Calculated properties

[G0W0@ωB97X-D3(BJ)//ωB97X-D3(BJ)] gaseous AlH(OH2), name: aquahydridoaluminium (remark: a structure keeps a stray imaginary mode): binding energy of occupied level 1 (counted from the highest, with levels of like energy grouped) = 7.1 eV
[PBEsol on r²SCAN+rVV10 geometries] free-standing rutile (P42/mnm) TiO2(110) slab with 6 cation layers, 2×1 cell, bare, 2 Y and 1 V_O per 38 Å² cell with Y substituted for Ti, dopants in the middle layers (remark: not checked against measurements): solution energy (taking up bixbyite Y2O3 and giving off rutile TiO2) = 0.684 eV per Y, magnitude of the change on doping in the vacuum-level step = 0.67 eV
[r²SCAN+rVV10] missing O atom at the (010) 180° domain wall of ferroelectric orthorhombic HfO2 (space group Pca2₁), DW type: tetragonal pattern conserved with no polar-layer offset, charge: +1, defect position in nonpolar parent cell: (0.25, 0.25, 0.25), site: 4-fold O, DW area per defect: 53 Å², DW motion: O stays in its cation tetrahedron (remark: not checked against measurements; uncorrected for its images' field, which can attract the wall): barrier for the wall to step through the defect (easier direction) = 0.052 eV, barrier for the wall to step through the defect (harder direction) = 0.430 eV, highest overall climb for the wall to pass the defect (easier direction) = 0.741 eV, highest overall climb for the wall to pass the defect (harder direction) = 0.741 eV
[r²SCAN-D4//ωB97X-D3(BJ)] V(N(CH3)2)4(g) + H(g) → V(CH3NCH2)(N(CH3)2)3(g) + H2(g) (remark: the same calculation in ωB97M-V missed its lab check on transition metals' reaction enthalpies; a ground state's spin is unsure): reaction enthalpy at 298 K = -67.0 kJ/mol
[rev-vdW-DF2] Ru_3 cluster on α-cristobalite SiO2(101) functionalized with Cl at 4.9 per nm², lowest total energy among the structures sampled, no cluster-surface reaction (remark: the same calculation in r2SCAN+rVV10 missed its lab check; rests on an intact structure that is metastable against reacting with the surface): energy per atom relative to the bulk metal = 4.26 eV, binding energy per atom against free atoms (positive if bound) = 2.90 eV
[r²SCAN] diffusion of the pair of substitutional S and a vacancy on Si sites along the coincidence interface of tetragonal MoSi2(110) with Ti-terminated TiN(111), matched at 4:9 surface cells, rotated by 0.1°, TiN strained by 0.9% and 0.6% (remark: this method missed its lab check; an idealized interface): migration barrier (along [-111]) = 3.09 eV, migration barrier (in the plane, perpendicular to [-111]) = 3.09 eV, migration barrier in the easiest direction minus the bulk's = 1.94 eV, migration barrier in the easiest direction minus the bulk's, plus the segregation energy = 0.00 eV
[binary-encounter-Bethe (BEB) theory on G0W0 levels//ωB97X-D3(BJ)] gaseous ScEt3, name: triethylscandium (remark: not checked against measurements): total electron-impact ionization cross section at 70 eV = 23.8 Å², total electron-impact ionization cross section at 100 eV = 22.8 Å², total electron-impact ionization cross section at 200 eV = 17.7 Å², total electron-impact ionization cross section at 500 eV = 10.3 Å², total electron-impact ionization cross section at 1000 eV = 6.17 Å²
[LDA] polar Pca2₁ phase of ZrO2 with 6.25 cat.% Y and 3.12 cat.% W, no applied stress, Zr29Y2WO64 quasirandom supercell (one configuration), homogeneous reversal via polar-spacer layer interchange (remark: the same calculation in r2SCAN+rVV10 missed its lab check; real films switch at far lower fields): intrinsic coercive field from the path's steepest slope (forward) = 9.3 MV/cm, intrinsic coercive field from the path's steepest slope (backward) = 8.9 MV/cm
[r²SCAN on r²SCAN+rVV10 geometries] uncovered (111) face of copper, N atom (bonded to H, C and Si, and to Cu of the surface) of intact adsorbed SiH2(NHtBu)2, θ = 0.67 nm⁻²: Bader charge of N (ground state) = -1.50 e, Bader charge of N (with the core hole, counting its charge) = -1.38 e, adsorbate's gain of Bader electrons with the core hole (which overstates the charge transfer) = 0.59
[rev-vdW-DF2] reaction HCOOH* → HCO* + OH* on Ru(0001) precovered with 1.3 chd per nm², 1.59 nm² cell, chd: 1,3-cyclohexadiene (remark: this method missed its lab check on clean surfaces' barriers; the search may have missed a lower arrangement of the layer): activation barrier from the adsorbed reactant = 0.16 eV
[rev-vdW-DF2] CH3NC(CH)N on θ-CuAl2(101), Al/Cu termination: shortest bond from adsorbate C to surface Al = 1.99 Å, shortest bond from adsorbate C to surface Cu = 2.13 Å, shortest bond from adsorbate N to surface Al = 1.89 Å, longest C-H bond length within the adsorbate = 1.10 Å, C-C bond length within the adsorbate = 1.41 Å, longest C-N bond length within the adsorbate = 1.45 Å
[ωB97X-D3(BJ)] reactant complex of the gas-phase reaction Ru(C2H5)Cp(CO)2 + Si(O)(OSiH3)2 → Ru(OSi(OSiH3)2(CH2CH3))Cp(CO)2, singlet; second reactant: a molecular model of a silanone, which is an Si=O; surface modeled: silica: Ru-C distance (bond that the reaction breaks) = 2.13 Å, Ru-C Mayer bond order (bond that the reaction breaks) = 0.90, Ru-O distance (bond that the reaction forms) = 3.94 Å, Ru-O Mayer bond order (bond that the reaction forms) = 0.00, Si-C distance (bond that the reaction forms) = 5.41 Å, Si-C Mayer bond order (bond that the reaction forms) = 0.00
[LC-ωPBE-D3(BJ)/SMD//B3LYP-D4 with no outer waters and a literature proton hydration energy] dissociation of [TeO(C2H3O2)(OH)4]⁻ into [TeO2(C2H3O2)(OH)3]²⁻ and H⁺ in water, ligand, in any protonation state: acetate (remark: the same calculation in ωB97M-V/SMD missed its lab check; the method's mean absolute error on like measurements is 4.1 log units): pKa at 25 °C = 15.6
[harmonic transition-state theory on RPBE//rev-vdW-DF2] reaction TiCpCl3* → TiCpCl2* + Cl* on Si-terminated C54-TiSi2(111) precovered with 7.3 CH3 per nm², supercell area of 1.36 nm² (remark: the barrier may be too high, as the path starts above the reactants' lowest state; the surface itself rearranges; counts from the reactant's rearranged layer; the top may be too high, as its layer is in a higher form than the reactant's; may include a further rebuilding of the surface; may be too fast, as any rise to the separated fragments isn't counted): log10 of the reaction probability per collision from the gas (300 °C, if the layer doesn't block it) = -26.1
[HSE] monoclinic ZrO2, nitrogen substitutional on oxygen paired with a niobium substitutional on zirconium, charge +1, spin 1/2, on the O site with 3 Zr at a mean 2.09 Å, about C1 symmetry, nucleus: O with 3 Zr at 2.03 to 2.18 Å, 2.81 Å from the atom with the most spin (remark: this charge is never the stable one): principal ¹⁷O hyperfine value (smallest in size) = -4.02 MHz, principal ¹⁷O hyperfine value (middle in size) = -4.32 MHz, principal ¹⁷O hyperfine value (largest in size) = -18.7 MHz, core-polarization part of the isotropic ¹⁷O hyperfine coupling = 3.93 MHz
[HSE] β-Ga2O3 (C2/m), lithium substitutional on gallium paired with a hydrogen interstitial defect, charge +1, spin 1, on the Ga site with 4 O at a mean 1.84 Å, about Cs symmetry, nucleus: O with 3 Ga at 1.85 to 2.01 Å, 2.44 Å from the atom with the most spin, mean of 2 alike: net p spin on the atom (in its PAW sphere) = 0.142 electrons
[r²SCAN+rVV10//rev-vdW-DF2] N2H4 adsorbed on Rh(111) precovered with 1.9 (MeCp) per nm², 1.57 nm² cell (remark: the same calculation in rev-vdW-DF2 missed its lab check on clean surfaces; the slab's lower magnetic state isn't used): adsorption energy (negative if bound) = -1.30 eV
[r²SCAN] amorphous oxide with a metal composition of In:Ga:Zn = 2:1:1, O atom (bonded to 1 In, 1 Ga and 1 Zn; 4.00 Å from the defect) at an O vacancy with one H 2.6 Å away (charge -1; as H on metal; the missing O was bonded to 2 In and 2 Zn; the metals nearest to the vacant site are Zn at 1.6 Å, In at 1.9 Å, In at 2.1 Å, Zn at 2.5 Å and Zn at 3.5 Å) (remark: such values missed their lab check; a learned potential made the glass; metals trap two of the electrons, and in HSE06 such forms are almost never as stable as charge +1): quadrupole coupling C_Q of ¹⁷O = 4.28 MHz, field-gradient asymmetry η = 0.44
[r²SCAN+rVV10] Si32C16O48H32 model of organosilicate glass (SiCOH) in which one bridge in four is CH2, reaction Si-O + CH3OH → Si-OCH3 + H-O of one molecule with one Si-O bond, product of attack on Si bonded to 3 O and 1 C at one representative 1.62 Å bond, displacing O bonded to 2 Si at 133° to that bond (remark: the glass is a bond-switching model): Bader charge of the attacked Si = 3.13 e, Bader charge of the leaving O = -1.46 e, Bader charge of the molecule's O = -1.40 e, Bader charge of the transferred H = 0.64 e
[DD-r²SCAN] α-Al2O3, platinum interstitial defect, spin state with total moment 1 μB for defect charge +1 and 0 μB for defect charge 0 (remark: such values missed their lab check): relaxation energy (charge +1, from the geometry of charge 0) = 2.06 eV, relaxation energy (charge 0, from the geometry of charge +1) = 2.15 eV
[HSE06 ΔSCF on r²SCAN+rVV10 geometries] Ge(100)-(2×1), with one OH and one H on each dimer, and every OH on the same side of the row, C atom (in C2H4; bonded to 2 H and C, and to Ge of the surface; one of 2 alike) of reacted C2H4 (inserted into a surface Ge-Ge bond), coverage 0.78 per nm² (remark: not checked against measurements; other products may be lower): core-level C 1s binding-energy shift (relative to C bonded to 2 H and C in gaseous C2H4) = -1.91 eV
[PBEsol ΔSCF on r²SCAN+rVV10 geometries] (001)-oriented anatase TiO2 after surface hydroxylation (4.7 × 10¹⁴ terminal OH groups/cm²), Cl atom (bonded to Ti, and to Ti of the surface; accepting an H bond from O; one of 2 alike) of intact adsorbed TiCl4, θ = 0.78 nm⁻² (remark: not checked against measurements; the real surface's full reconstruction is left out; a bond of the surface opens): core-level Cl 2p3/2 binding-energy shift (relative to Cl bonded to Ti in gaseous TiCl4) = -1.45 eV
[one-shot HSE06 on r²SCAN+rVV10 orbitals and geometries] free-standing (101)-oriented anatase TiO2 film (I41/amd, 6 cation layers thick), 2×1 cell, bare, 1 Be and 1 V_O per 39 Å² cell with Be substituted for Ti, dopants in the middle layers (remark: not checked against measurements): solution energy (taking up wurtzite BeO and giving off rutile TiO2) = 2.233 eV per Be
[HSE] GaN, calcium substitutional on gallium paired with a manganese substitutional on gallium, lowest formation energy configuration for each q (remark: not checked against measurements): relaxation volume (charge +1, Fermi level at the valence band top) = 9.2 Å³, relaxation volume (charge +1, Fermi level at the conduction band bottom) = 15.3 Å³, slope of the formation energy with tensile biaxial strain in the (001) plane (charge +1, Fermi level at the valence band top) = -228 meV/%, slope of the formation energy with tensile strain under uniaxial stress along [100] (charge +1, Fermi level at the valence band top, minimum over orientations) = -83 meV/%, slope of the formation energy with tensile strain under uniaxial stress along [100] (charge +1, Fermi level at the valence band top, maximum over orientations) = -66 meV/%